compound & symmetry & case & method & result \\
\hline
Pb$_{8}$S$_{5}$SeTe$_{2}$ & No. 10 & - & PET-MAD-S 1.6 (machine-learned potential) & softest optical mode frequency at q = 0 (negative if unstable) -47.15 cm⁻¹ \\
LuNi$_{5}$ & No. 191 & +1% uniaxial strain along [0001] & PBEsol & net spin moment 0.24 μB per atom \\